Simulation summary

c-BN, Ni_{B} center, charge +1, spin 1, about Cs symmetry, nucleus: Ni with 4 N at 1.77 Å, part of the defect and with the most spin by r2SCAN on HSE06 geometries (remark: transition-metal guests' couplings missed their lab check; the orbital term is left out, and may be large) → ⁶¹Ni anisotropic hyperfine coupling (A∥ − A_iso)/2 26.7 MHz
α-Al2O3, Ni_{Al} center, charge -2, spin 1/2, about C1 symmetry, nucleus: Ni with 4 O at 1.97 to 2.24 Å, part of the defect and with the most spin by DD-PBE0 on HSE06 geometries (remark: transition-metal guests' couplings missed their lab check; the orbital term is left out, and may be large) → ⁶¹Ni anisotropic hyperfine coupling (A∥ − A_iso)/2 -88.3 MHz